First-principles data

A Zn atom (with a share of the trapped electrons; neighbours O at 1.93, 1.94 and 2.03 Å; nearest metal In at 2.64 Å; 1.99 Å from the defect) at an O vacancy holding one H (charge -1; as H on metal; the missing O was bonded to 1 In, 1 Ga and 1 Zn; nearest metals In at 2.0 Å, Zn at 2.0 Å, Ga at 2.0 Å, Ga at 3.0 Å and Zn at 3.7 Å) in low-density amorphous InGaZnO4 (4.75 g/cm³) was studied in LAK on r2SCAN geometries (remark: such values missed their lab check; a learned potential made the glass; it may ionize in a larger cell; metals trap two of the electrons, and in HSE06 such forms are almost never as stable as charge +1), where its ⁶⁷Zn quadrupolar coupling constant C_Q equals -12.2 MHz and its η_Q equals 0.30.